According to DFT (r2SCAN), C substituting for O, with F added, near the a-HfO₂/a-InGaZnO₄ interface (depth in a-InGaZnO₄ = 6.1 Å, relative to interface 1) (remark: one site in one model; includes a wider rearrangement of the stack; an unsure charge correction; not checked against measurements) has a F dissociation energy to interstitial F 5.0 Å into a-InGaZnO₄, EF at the VBM of a-InGaZnO₄ of 1.55 eV, an Eb (positive if bound) vs. interstitial F 5.0 Å into amorphous InGaZnO₄, EF at mid-gap of amorphous InGaZnO₄ of 1.55 eV and an energy to release F to an interstitial site 5.0 Å into amorphous InGaZnO₄, Fermi level at the CBM of amorphous InGaZnO₄ of 1.55 eV.